First-principles data

## GaFeGe in I4mm
DFT (r2SCAN) results
average energy of a set of vacancies: 0.64 eV

## OsAc$_{2}$O$_{6}$ in P2$_{1}$/c
r2SCAN+rVV10 results
bulk elastic modulus: 79 GPa

## InSn$_{16}$B$_{7}$F$_{56}$ in Cm
r2SCAN+rVV10 results
formation energy from the elements: -2.70 eV atom⁻¹

## Mg$_{7}$Bi$_{16}$LuO$_{48}$ in Fmmm
r2SCANh results
crystal density: 8.06 g cm⁻³
decomposition energy ΔE$_{d}$ (compound minus competing phases): 26 meV per atom